Formula & Symmetry & Functional & Formation energy [eV per atom] & lab value \\
\hline
CsCl-type MgLa & - & PET-OMATPES (a learned potential that was trained on r2SCAN), at its own relaxed structure and not DFT's & -0.1 & formation enthalpy -17.991 kJ/mol (298 K) \\
AlPd$_{2}$ & Pnma, #62 & revPBE & -0.8 & - \\